Calculated properties

According to transition-state theory on rev-vdW-DF2//r2SCAN+rVV10, the reaction Mo(cht)(CO)3 → C10H7MoO3* + H* (by C-H scission; Mo(cht)(CO)3 = tricarbonyl(cycloheptatriene)molybdenum) at a full inhibitor layer of 3-hexyne (bound by hexyne → C6H9* + ½ H2; 3.4 per nm²), less one molecule per cell, on W(110) (clean surface) (cell footprint 1.48 nm², gas pressure set to 10 Pa) (remark: not checked against measurements; from a constrained structure, not a true saddle; no path to this product was searched; other bonds change too; the top may be a constrained point on the way into the layer; with estimated vibrations) has a log10 of the net rate per site in s⁻¹, ignoring competing reactions (150 °C) of -10.8, a log10 of the net rate per site in s⁻¹, ignoring competing reactions (250 °C) of -9.6 and a log10 of the net rate per site in s⁻¹, ignoring competing reactions (350 °C) of -8.7. According to transition-state theory on HSE06-D3(BJ)//r2SCAN+rVV10, tetraisopropoxohafnium adsorbed on a full inhibitor layer of bis(dimethylamino)dimethylsilane (bound by SiMe2(NMe2)2 + H* → SiC4H12N* + C2H7N; 1.7 per nm²), less one molecule per cell, on amorphous HfO₂ surface with an OH density of 6.7 nm⁻² (cell footprint 1.19 nm², gas pressure set to 10 Pa) (remark: not checked against measurements; crowded by its periodic images; one patch of a glass that a learned potential made; with estimated vibrations) has a log10 of the equilibrium fractional coverage by the intact molecule, ignoring reactions (250 °C) of -1.0. At the transition-state theory on r2SCAN+rVV10 level, MoO2Cl2 adsorbed on a full inhibitor layer of iodoethane (bound by EtI → C2H5* + I*; 1.7 per nm²) on bare TiN(100) (1.78 nm² cell, gas at 10 Pa) (remark: not checked against measurements; with estimated vibrations) shows a log10 of the equilibrium fractional coverage by the intact molecule, ignoring reactions (400 °C) of 0.0. At the transition-state theory on optB88-vdW//r2SCAN+rVV10 level, the reaction Ru(EtCp)(dmpd) → C14H19Ru* + H* (by C-H scission; Ru(EtCp)(dmpd) = (2,4-dimethylpentadienyl)(ethylcyclopentadienyl)ruthenium) at a full inhibitor layer of butanethiol (bound by BuSH → C4H9S* + ½ H2; 6.1 per nm²), less one molecule per cell, on Cu(111) (clean surface) (cell footprint 1.48 nm², gas pressure set to 10 Pa) (remark: not checked against measurements; an unconfirmed saddle; with estimated vibrations) shows a Arrhenius activation energy of the reaction from the adsorbed state (250 °C) of 3.03 eV, a log10 of the rate constant of the reaction from the adsorbed state in s⁻¹ (250 °C) of -15.1 and a log10 of the reaction probability per collision (250 °C) of -27.0.